1. InAlS$_3$ (11$\bar{2}$0) surface (R3c), slab thickness = 12.7 Å: PBE surface formation energy 0.41 J/m2
2. ordered Hg$_{0.25}$Zn$_{0.75}$S (010) surface (Cm), slab thickness = 9.6 Å: SevenNet-0 (machine-learned potential) surface formation energy 0.30 J/m2
3. ordered Hf$_{0.8}$Ti$_{0.2}$N (110) surface (I4/mmm), slab thickness = 8.9 Å: PBEsol surface formation energy 1.68 J/m2
4. OsRuAl4 (C2/m), (110) surface, 8.8 Å film: PBE (remark: doubtful: it includes the strain energy of another functional's geometry) surface formation energy 2.30 J/m2
5. LiAuCuIn (110) surface (F$\bar{4}$3m), slab thickness = 8.8 Å: PET-OMAD-S (machine-learned potential) surface formation energy 0.88 J/m2
6. ordered Ga$_{0.5}$Al$_{0.5}$N (11$\bar{2}$0) surface (P3m1), slab thickness = 9.5 Å: PBEsol+D3(BJ) (remark: doubtful: it includes the strain energy of another functional's geometry) surface formation energy 2.53 J/m2
7. TiNb$_2$CN$_2$ (110) surface (I4mm), slab thickness = 8.8 Å: MACE-MPA-0 (machine-learned potential) surface formation energy 1.39 J/m2
8. Al3BP4 (Cm), (010) surface, 9.3 Å film: PBE surface formation energy 0.62 J/m2
9. rutile-type silicon(IV) oxide (110) surface, slab thickness = 5.9 Å: WC (remark: doubtful: it includes the strain energy of another functional's geometry) surface formation energy 1.01 J/m2; vs expt.: SiO2 (amorphous): mean surface energy 0.259 J/m² (296 K, surface in air, HF solution calorimetry)
10. BaTaS$_3$ (10$\bar{1}$0) surface (P6$_3$/mmc), slab thickness = 5.9 Å: PBE (remark: doubtful: it includes the strain energy of another functional's geometry) surface formation energy 0.22 J/m2
11. NbSn$_2$ (010) surface (Fddd), slab thickness = 7.4 Å: PET-OMat-S (machine-learned potential) surface formation energy 1.10 J/m2
12. silver diphosphide (001) surface (P2$_1$/c), slab thickness = 10.7 Å: PBEsol surface formation energy 1.10 J/m2